1. Sr2Cu2Al in Immm: MACE-MPA-0 (machine-learned potential) V/N 26 Å^3/atom
2. V4NbC4 in I4/m, no. 87: SG4 V/N 10 Å^3/atom